Simulation summary

polar orthorhombic (Pca21) HfO2 with Ba on 3.12% of the cation sites and compensating vacancies on 1.56% of the O sites, (111) thin film under +2% biaxial strain, one quasirandom Hf31BaO63 supercell / r2SCAN+rVV10 / average dynamical charge of Ba, Born (transverse) 2.84 e / average dynamical charge of Hf, Born (transverse) 5.18 e / average dynamical charge of O, Born (transverse) -2.59 e
HfO2 in the tetragonal P42/nmc phase with 6.25% barium and 6.25% molybdenum substitution on the cation sublattice, σ = 0, single SQS configuration, Hf28Ba2Mo2O64 / r2SCAN+rVV10 (remark: the tetragonal cell is distorted, and is tetragonal only on average) / average dynamical charge of Ba, Born (transverse) 2.88 e / average dynamical charge of Hf, Born (transverse) 5.27 e / average dynamical charge of Mo, Born (transverse) 5.88 e / average dynamical charge of O, Born (transverse) -2.58 e
polar orthorhombic (Pca21) Hf0.25Zr0.75O2 with Ba on 6.25% of the cation sites and compensating vacancies on 3.12% of the O sites, σ = 0, single SQS configuration, Zr23Hf7Ba2O62 / r2SCAN+rVV10 / average dynamical charge of Ba, Born (transverse) 2.85 e / average dynamical charge of Zr, Born (transverse) 5.30 e / average dynamical charge of Hf, Born (transverse) 5.25 e / average dynamical charge of O, Born (transverse) -2.65 e
polar orthorhombic (Pca21) Hf0.5Zr0.5O2 with Ba on 3.12% of the cation sites and compensating vacancies on 1.56% of the O sites, (111) thin film under -2% biaxial strain, one quasirandom Zr16Hf15BaO63 supercell / r2SCAN+rVV10 / average dynamical charge of Ba, Born (transverse) 2.88 e / average dynamical charge of Hf, Born (transverse) 5.24 e / average dynamical charge of Zr, Born (transverse) 5.31 e / average dynamical charge of O, Born (transverse) -2.64 e
tetragonal (P42/nmc) phase of ZrO2 doped with Ba on 3.12% of cation sites, with 1.56% of the O sites vacant for charge compensation, polar-phase (001) in-plane lattice, ε∥ = 0%, this phase in its lowest-energy epitaxial orientation, single quasirandom Zr31BaO63 supercell / r2SCAN+rVV10 / average dynamical charge of Ba, Born (transverse) 2.83 e / average dynamical charge of Zr, Born (transverse) 5.40 e / average dynamical charge of O, Born (transverse) -2.70 e